Calculated properties

Na2CsP (Pmmn, orthorhombic), neutral sodium interstitial, 32-atom cell, from the pure elements / BEEF-vdW / formation energy E_f: 1.28 eV